Simulation summary

At the PET-MAD-S 1.6+D3(BJ) (machine-learned potential) level, GeHfO8SiZr in I-4, No. 82 shows a V/N of 10 A^3/atom.
According to PBE0@PBE, AlGa3In2P6 in Cm, No. 8 (-3% uniaxial deformation along [010]) has a calculated band-gap energy of 2.6 eV.
According to PBE+D3(BJ), NbReS8Ti2 in P3m1, No. 156 (same cell size and shape as NbW2ReS8) (remark: doubtful) has a largest local spin magnetic moment μ_spin of 0.383 μB.
According to r2SCAN+D3(BJ), O2SbTl in P4mm, No. 99 ((001) plane strained biaxially by -2.25%, remaining dimensions unchanged) has a calculated lowest direct bandgap of 1.881 eV.
At the DFT (PBEsol) level, CdGe2O7Sn in C2, No. 5 (ε_biax = -1.6% in the (001) plane) shows a V/N of 13 A^3/atom.
At the DFT (PBE) level, vacancy-ordered double perovskite Cs2I6Sn (-0.75% uniaxial deformation along [111]) shows an energy relative to the unstrained structure of 0.105 meV per atom and a σ (uniaxial, tension positive) of -0.086 GPa.
At the AM05 level, BaCd4La in F-43m, No. 216 shows an average DOS within approximately ±0.2 eV of the Fermi level of 0.677 states/eV per atom.
According to DFT (PBE), an isolated sheet of In2STe2 has an average DOS within approximately ±0.2 eV of the Fermi level of 0.293 states/eV per atom.
At the optB88-vdW level, Al2SeS in R3m shows a lowest zone-center optical phonon frequency (negative if imaginary) of 74.78 cm-1.
At the MACE-MPA-0 (machine-learned potential) level, Co2PtAl in Pmmm (-0.8% biaxial strain in the (100) plane) shows an energy relative to the unstrained structure of 2.127 meV per atom and a mean in-plane stress (negative in compression) of -3.357 GPa.
According to HSE06@PBE, Br2F2PbSn in P4mm, No. 99 has a calculated band-gap energy of 2.9 eV.
According to PET-OMAD-S (machine-learned potential), C5MoSi4 in P3m1, No. 156 has a B_0 of 214 GPa.
At the optB88-vdW level, GeNiTiV in Pmn21, No. 31 shows a formation energy of -0.3 eV per atom.
According to PET-OMAD-S (machine-learned potential), an isolated sheet of MoTe4W has an average in-plane Young's modulus of the sheet of 87.90 N/m.
At the revPBE+D3(BJ) level, tetragonal OSn (ε_biax = -0.8% in the (001) plane) shows a lowest zone-center optical phonon frequency (negative if imaginary) of 107.0 cm-1.
At the DFT (PBE) level, F4MgSr in Pmn21, No. 31 shows a hole conductivity effective mass (directional harmonic mean) of 2.323 mₑ.
According to LDA+U, NaCuTaNbO6 in R3 has a calculated lowest direct bandgap of 1.372 eV.
According to DFT (r2SCAN), CrO6W in P4/mmm, No. 123 (ε_biax = -3% in the (001) plane) has a length of lattice vector a of 5.073 Å, a lattice parameter c of 3.769 Å, a theoretical density of 5.680 g/cc, a mean nearest-neighbour distance of 1.789 Å, a minimum first-shell distance around W of 1.848 Å and a longest center-to-vertex distance in the W coordination polyhedron of 1.884 Å.
At the r2SCAN+D3(BJ) level, ZnSnSeTe in P-6m2 shows a hole conductivity effective mass (directional harmonic mean) of 0.696 mₑ.
According to RPBE, LaSn2Ge2 in P-3m1 (remark: doubtful: it includes the strain energy of another functional's geometry) has a formation energy of -0.2 eV per atom.
According to GFN1-xTB (tight binding), Mo2S3Se in P3m1, No. 156 (-1.5% uniaxial deformation along [1-100]) (remark: doubtful: it relaxed to a cell whose proportions differ from the given one's by over 8%; without LO-TO splitting) has a highest phonon wavenumber at q = 0 (without LO–TO splitting) of 401 cm-1.
At the DFT (r2SCAN) level, Cd2MgO6Zn3 in Cm, No. 8 ((100) plane strained biaxially by +3.6%, remaining dimensions unchanged) shows a mean nearest-neighbour distance of 2.053 Å, a minimum first-shell distance around Cd of 2.218 Å and a longest center-to-vertex distance in the Cd coordination polyhedron of 2.260 Å.
At the CHGNet 0.3.0 (machine-learned potential) level, C2Si in P3m1, No. 156 (ε_biax = -1.2% in the (0001) plane) shows a V/N of 9 A^3/atom.
According to rev-vdW-DF2, AsMnSe3 in C2/m has a magnetic moment of 0.0 μ_B/atom.